random substitutional Cu0.75Au0.25 alloy with the fcc structure / r2SCAN meta-GGA / average net atomic charge of Au from Bader analysis: -0.42 e / average net atomic charge of Cu from Bader analysis: 0.14 e